HfGe2Si3N8 (Cm, no. 8) was studied in PBEsol (remark: doubtful: it includes the strain energy of another functional's geometry), where its energy of mixing from Ge3Si3N8 and Hf3Si3N8 in the Imm2 structure equals 69.24 meV/atom.
Within optB86b-vdW, GeO2 (R32, no. 155) (remark: doubtful: it includes the strain energy of another functional's geometry) is found to have a formation energy of -1.58 eV/atom. As measured, GeO2 (quartz form, P3121) has a formation enthalpy of -540.1 kJ/mol (298 K).